DFT results

## Ca2 O6 Tc1 V1 (#14)
r2SCAN+U results
density: 4.83 g/cm³
energy above competing phases: 6 meV/atom